Calculated properties

SnPdSc [#186] by DFT (PBEsol) (remark: doubtful) -> DOS within ~0.2 eV of EF 0.758 states/eV per atom
Zn5AuCu2 [I4/mmm] by r2SCAN+SOC -> DOS within ~0.2 eV of EF 0.226 states/eV per atom
alpha-titanium, biaxially strained by +2.4% in the (10-10) plane by GFN1-xTB (tight binding) -> lowest zone-centre optic mode frequency (negative when imaginary) 145.3 cm⁻¹
ordered Hf2Ge0.5Si0.5 [#97] by DFT (r2SCAN) -> DOS within ~0.4 eV of EF 0.412 states/eV per atom
ordered Mg0.4Cd0.6Te [#119] by DFT (r2SCAN) -> ρ_calc 4.910 g/cm3, mean nearest-neighbor separation 2.813 Å, unit-cell parameter a 4.621 Å, c lattice constant 32.43 Å, mean distance d_avg of the 4 nearest atoms from the Te site 2.823 Å
Ti2HfSiC4 [#156], biaxially strained by +0.8% in the (0001) plane by r2SCAN+D3(BJ)-ATM (remark: doubtful) -> static εr 22.7
GaMoNbSc [#99] by r2SCAN+rVV10 -> DOS within ~0.2 eV of EF 0.662 states/eV per atom, avg. Fermi velocity vF 3.317 10⁵ m/s
La2BaS4 [#227] by PBEsol+D3 (remark: doubtful: it includes the strain energy of another functional's geometry) -> formation enthalpy -2.21 eV per atom
ScTaO4 (scandium tantalate) [#109] by PET-OMAD-S (machine-learned potential) -> elastic stiffness constant C44 90.46 GPa, Poisson's ratio (Voigt–Reuss–Hill average) 0.315, polycrystalline longitudinal sound velocity 6.777 km s⁻¹, S-wave velocity of the polycrystalline material 3.520 km s⁻¹, Debye temperature from elastic constants 515.4 K
Ba2SnO4 [Pbam] by PET-OMat-S (machine-learned potential) -> lowest zone-centre optic mode frequency (negative when imaginary) 64.47 cm⁻¹, orientation-averaged phonon thermal conductivity at room temperature 2.989 W/(m K), direction-averaged lattice contribution to the thermal conductivity at room temperature with every element isotopically pure 2.996 W/(m K)
ordered Ge0.75Sn0.25O2 [#47] by DFT (r2SCAN) -> average volume per atom 10.1 Å3/atom
Hf2S [P63/mmc], -1.5% biaxial strain in the (0001) plane by GW (G0W0 from PBEsol) -> theoretical band-gap energy 0.00 eV
PdK2S2 [#36] by DFT (PBEsol) -> average volume per atom 24.3 Å3/atom
Au3Sn4 [C2/m] by DFT (r2SCAN) -> average volume per atom 24.0 Å3/atom
Mg2Rh4GaSi [P4/mmm] by DFT (r2SCAN) -> ρab (phonon-limited, 300 K) 3.857 μΩ cm, 300 K lattice-scattering resistivity along c 4.028 μΩ cm, λe-ph 0.069, electron MFP at room temperature 53.71 nm
CSi9 [I-4] by DFT-LDA -> CBM effective mass 0.26 m_0